Compound; Symmetry; Case; Method; Remark; Work function [eV]; lab value
(0001)-oriented hexagonal niobium disilicide surface; -; 8.8 Å thin film; DFT-PBEsol; -; 4.0; NbSi2 (P6222): work function = 4.2 eV
(110)-oriented PtNiGa2 surface; P4/mmm; 6.4 Å thin film; DFT-PBE; -; 4.7; -
(001)-oriented RuNiGe2 surface; P21; 4.7 Å thin film; DFT-PBEsol; -; 4.8; -
(110)-oriented CoAgCu surface; I4mm; 7.4 Å thin film; DFT (LDA); -; 4.9; -
lanthanum monoselenide (LaSe); -; (001) thin film, approximately 9 Å thick; BLYP; -; 2.1; -
ReSTe; R3m; 2D sheet, 1-layer; r2SCAN+rVV10; doubtful; 4.8; -
MnFeP2Te6; -; 2D sheet; DFT (LDA); -; 4.8; -
WP2; Cmc21; (010) surface, 22.4 Å film; DFT-PBE; -; 4.9; -
(10-10)-oriented Pt2Al3 surface; P-3m1; 14.6 Å thin film; rSCAN; -; 4.7; -
(11-20)-oriented Mn2NiAuSb2 surface; R3m; 4.3 Å thin film; DFT-PBE; -; 4.2; -
(100)-oriented Cu2MnSn surface; Ama2; 4.3 Å thin film; DFT-PBEsol; not the ground state; 4.4; -
(10-10)-oriented HfTa2C3 surface; P-3m1; 5.5 Å thin film; DFT-PBEsol; -; 4.6; -
TaVP2; Imm2; (100) surface, 6.5 Å film; vdW-DF; -; 4.7; -
(110)-oriented ZrTiN2 surface; P4/mmm; 8.9 Å thin film; DFT-PBE; -; 2.3; -
(10-10)-oriented BaMoS3 surface; P63/mmc; 17.3 Å thin film; DFT-PBEsol; -; 3.7; -
(010)-oriented PdNiGe2 surface; Pmc21; 18.0 Å thin film; DFT (r2SCAN); -; 4.3; -
CoB4; Pnnm; (010) surface, 5.3 Å film; DFT-PBEsol; -; 5.6; -
(0001)-oriented HgSn3 surface; P63/mmc; 5.5 Å thin film; DFT-PBE; -; 4.3; -
(010)-oriented TiCuAl4 surface; Amm2; 3.9 Å thin film; DFT-PBE; -; 4.1; -
(010)-oriented GaAlSb2 surface; Cm; 11.0 Å thin film; DFT-PBEsol; -; 4.3; -
(001)-oriented CaGe surface; Cmcm; 11.8 Å thin film; DFT-PBE; -; 3.4; -
MnPTe3; -; 2D sheet; DFT (LDA); -; 4.7; -
CoPt2Ni; Pmmm; (110) surface, 8.7 Å film; DFT-PBEsol; -; 5.4; -
thorium digermanide (ThGe2); Cmcm; (001)-oriented surface, 4.0 Å thin film; DFT (r2SCAN); -; 3.9; -